| Formula | Symmetry | Functional | Result |
|---|---|---|---|
| As14 Cs10 I2 Mo1 O3 S1 | P1 | HSE06 hybrid DFT | computed bandgap 1.29 eV |
| Fe2 Ga2 Te5 | P2 | r²SCAN+rVV10 | E_form -0.24 eV per atom |
| As3 Mn3 Mo1 | P-1 | r²SCAN+rVV10 | theoretical density 6.90 g cm⁻³; energy relative to competing phases 21 meV atom⁻¹; cohesive energy of the solid 4.03 eV per atom; density of states at the Fermi level 0.37 per eV per atom |
| Sc2SeS | R3m | the RPA on formation and cohesion (on r²SCAN's orbitals) | cohesive energy E_coh from ACFDT-RPA 5.16 eV per atom; energy of formation from the elements within the RPA -1.92 eV per atom |
| Ni4 P3 Ti2 | Pnma | r²SCAN+rVV10 | E_form -0.94 eV per atom |
| antimony pentoxide | C2/c | r2SCAN meta-GGA | total magnetic moment per atom 0.00 Bohr magnetons per atom |
| Br2 Se4 | C2 | diffusion Monte Carlo on cohesion (with LDA's fixed nodes) | DMC atomization energy per atom 2.11 eV per atom |
| Ag2 Bi1 I1 O6 | R-3 | HSE06 hybrid DFT | bulk modulus calculated with the HSE06 hybrid functional 129 GPa; HSE06 shear modulus G 43 GPa; elastic modulus E at the HSE06 level 117 GPa |